DFT results

Q: What does r²SCAN+SOC give for MoSi2-type Ti2Pd(101) surface (I4/mmm) (film 11.8 angstroms in thickness)?
A: The work function is 3.2 eV.

Task: estimate the DFT-r2SCAN result for the (110) surface of Hf3ZnO (Cmcm) (6.4 Å film).
Answer: work function 3.6 eV